First-principles data

crystal & system & method & remark & total electron impact ionisation cross-section at 8 eV [Å²] & total electron impact ionisation cross-section at 10 eV [Å²] & total electron impact ionisation cross-section at 12 eV [Å²] & total electron impact ionisation cross-section at 15 eV [Å²] & total electron impact ionisation cross-section at 20 eV [Å²] & total electron impact ionisation cross-section at 30 eV [Å²] \\
\hline
gaseous Ti(OiPr)3 & name: triisopropoxotitanium & binary-encounter-Bethe (BEB) theory on Hartree-Fock orbitals with an ωB97M-V threshold & not checked against measurements; Hartree-Fock's electronic state may differ from DFT's & 0.0896 & 0.242 & 0.568 & 2.65 & 9.06 & 19.2 \\
gaseous YF & name: yttrium monofluoride & binary-encounter-Bethe (BEB) theory on Hartree-Fock orbitals with an ωB97M-V threshold & not checked against measurements; Hartree-Fock's electronic state may differ from DFT's & 0.940 & 2.21 & 3.16 & 4.11 & 5.14 & 6.11 \\